DFT results

## Ta₂GdKO₇ (No. 123)
HSE06 results
calculated electronic band gap: 3.63 eV

## Cs₅AsP₄S₁₂ (No. 84)
r2SCAN+rVV10 results
elastic stiffness constant C16: 0.0 GPa